Simulation summary

With TASK, we obtain for near-interfacial V_O in an amorphous HfO$_2$/In$_2$O$_3$ bilayer, both layers amorphous (at a depth of 5.4 Å in amorphous HfO$_2$ from interface 1, 2-fold coordinated by Hf) (remark: one site in one model; one charge is only metastable; the same calculation in HSE06 missed its lab check) a transition level above valence band of amorphous In2O3 (+1/0) of 2.95 eV.